Calculated properties

the Gd₃InSi(221) surface (space group Cmmm) was studied in r²SCAN, where its surface formation energy equals 1.05 J/m2. the DySiO(0001) surface (space group R3̄m) was studied in r²SCAN, where its surface formation energy equals 1.03 J/m2. the ordered Sc₁.₅Ga₀.₅N(101̄0) surface (space group P6₃/mmc) was studied in DFT-LDA, where its surface formation energy equals 1.59 J/m2. the Ca₂FeSbO₆(101̄) surface (space group P2₁/c) was studied in r²SCAN+U, where its surface formation energy equals 1.39 J/m2. the CoGa₁₅Bi₈P₈(011) surface (space group C2) was studied in r²SCAN+rVV10, where its surface formation energy equals 0.73 J/m2. The (001) surface of ErFe2Si2 (space group I4/mmm) was studied in r²SCAN, where its surface formation energy equals 2.05 J/m2. Within r²SCAN+rVV10, the GaSn₂Bi(011̄5) surface (space group R3m) is found to have a surface formation energy of 0.69 J/m2. the ordered Mg₀.₂₅Cd₀.₂₅Zn₀.₅O(110) surface (space group Pmn2₁) was studied in r²SCAN, where its surface formation energy equals 1.08 J/m2. Within r²SCAN, the (114) surface of ErVO4 (space group I41/a) is found to have a surface formation energy of 1.04 J/m2. Within r²SCAN, the (1-11) surface of MnFe4Ga (space group P-1) is found to have a surface formation energy of 2.15 J/m2. the As₂TeSe₂(201) surface (space group C2/m) was studied in r²SCAN, where its surface formation energy equals 0.08 J/m2. Within r²SCAN+rVV10, the η-carbide-type Zr₄Pd₂O(311) surface is found to have a surface formation energy of 2.08 J/m2. the TiNb₂B₄(110) surface (space group Immm) was studied in r²SCAN, where its surface formation energy equals 3.25 J/m2. the FeNiSb₄(010) surface (space group P2₁/c) was studied in r²SCAN, where its surface formation energy equals 0.82 J/m2. The (10-1) surface of Ca3MoO6 (space group P21/c) was studied in r²SCAN, where its surface formation energy equals 1.03 J/m2. the alpha-molybdenum digermanide(100) surface was studied in RPBE, where its surface formation energy equals 1.57 J/m2. the CuZnGaTe₃(010) surface (space group Cm) was studied in r²SCAN, where its surface formation energy equals 0.34 J/m2. Within r²SCAN, the SrGaP(101) surface (space group Pnma) is found to have a surface formation energy of 0.73 J/m2. Within r²SCAN, the NdCu₂Mn₅O₁₂(101) surface (space group Immm) is found to have a surface formation energy of 1.27 J/m2. Within r²SCAN, the C15 Laves phase BaPd₂(100) surface (space group Fd3̄m) is found to have a surface formation energy of 0.92 J/m2. Within r²SCAN, the (0001) surface of dolomite-type BaTi(BO3)2 (space group R-3) is found to have a surface formation energy of 0.69 J/m2. the Sc₃SiN₂(101̄0) surface (space group P6₃/mmc) was studied in GGA-PBEsol, where its surface formation energy equals 1.46 J/m2. Within r²SCAN, the PbZn₃₁O₁₆Se₁₆(110) surface (space group C2) is found to have a surface formation energy of 0.60 J/m2. Within r²SCAN+rVV10, the ordered Ga₀.₅Al₀.₅N(210) surface (space group Pna2₁) is found to have a surface formation energy of 2.42 J/m2. Within r²SCAN, the Sc₆O₅(201̄) surface (space group C2/m) is found to have a surface formation energy of 1.34 J/m2. the MnFeGa₂(111) surface (space group I4/mmm) was studied in r²SCAN, where its surface formation energy equals 1.46 J/m2. Within r²SCAN, the (110) surface of Cd8InAl7Sb8Te8 (space group P1) is found to have a surface formation energy of 0.50 J/m2. Within r²SCAN, the Sc₂Pd₃Ga(0001) surface (space group P3̄m1) is found to have a surface formation energy of 1.41 J/m2. the Ti₂VO₅(112̄) surface (space group C2/c) was studied in r²SCAN+U+rVV10, where its surface formation energy equals 1.60 J/m2. The (21-30) surface of TiMn2 (space group P63/mmc) was studied in r²SCAN, where its surface formation energy equals 2.23 J/m2. the scheelite strontium tungstate(114) surface was studied in r²SCAN, where its surface formation energy equals 0.66 J/m2. Within r²SCAN, the (102) surface of Hf2Cu2In (space group P42/mnm) is found to have a surface formation energy of 2.00 J/m2.